Calculated properties

Crystal; Space group; Case; Theory; Remark; V/N [Å3/atom]
SnAuLa; F-43m; -; GGA-PBEsol; -; 27.2
FeTi2H2; I4/mmm; -; HSE; -; 9.2
AuPO4 (gold(III) phosphate); C2/c; -; PET-OMAD-S (machine-learned potential); doubtful: it relaxed to a cell whose proportions differ from the given one's by over 8%; 14.6
Mo2Ta3Nb4; P-3m1; -; MACE-MPA-0 (machine-learned potential); -; 17.6
Au2ScHgSi2; P-6m2; +1.5% (0001) biaxial strain; DFT-LDA; -; 17.7
GaNiMg4; I422; -; r²SCAN; -; 18.1
InCdZnPN4; Pc; -; r²SCAN; -; 12.4
AlKSi; P63/mmc; -; vdW-DF; -; 29.6
MgCN2 (magnesium cyanamide); P63/mmc; -1.2% axial strain in the [1-100] direction; r²SCAN; -; 10.7
CaMo2O4; I41/amd; -; HSE; -; 12.1
TaLaCa2O6; R-3; at a pressure of 20 GPa; optB88-vdW; -; 12.9
Al3Ga2InP6; P3m1; -; GGA-PBEsol; -; 21.1